First-principles data

We ran MACE-MPA-0 (machine-learned potential) on Mn2VTiS8 (P-1, no. 2) (remark: doubtful: it includes the strain energy of another functional's geometry) and found that its E_rel (reference: P-1 ordering, 67% unlike pairs) is -0.135 meV/atom.
We ran MACE-MPA-0 (machine-learned potential) on Cu2AgO4 (Imma, no. 74) and found that its E_rel (reference: P-1 ordering, 67% unlike pairs) is 34.56 meV/atom.